{"compound": "InAl5N6", "space_group": "P3m1", "system": "carbon-for-nitrogen substitution (site 2 of 6), doped with 16.7% carbon", "method": "GGA-PBEsol", "remark": "doubtful", "net spin moment of the cell [μB]": 0.117, "largest spin moment on one atom [μB]": 0.056}
{"compound": "MgZn7O8", "space_group": "R3m", "system": "cobalt-for-zinc substitution (site 4 of 7), site fraction 1/21", "method": "EV93", "net spin moment of the cell [μB]": 3.023, "largest spin moment on one atom [μB]": 2.530}